We ran DFT-r2SCAN on amorphous Si81Al19 oxide (remark: a learned potential made the glass) and found that its static dielectric constant is 4.17.
When amorphous Zr80Nb20 oxide is calculated with DFT-r2SCAN (remark: a learned potential made the glass), the static dielectric constant is 24.0.